Calculated properties

a free-standing (100) film of 6 cation layers cut from antipolar orthorhombic (Pbca) HfO2, indexed on a 10.0 × 5.2 × 5.0 Å cell, with 1 × (3 O replaced by 2 N) on each face per 26 Å² cell | one-shot HSE06 on r2SCAN+rVV10 orbitals and geometries (remark: not checked against measurements; the k-mesh can miss a band edge) | VBM depth below the mean vacuum level of the two faces 7.20 eV | electron affinity averaged over both surfaces 2.94 eV | computed Eg (counting any surface states) 4.26 eV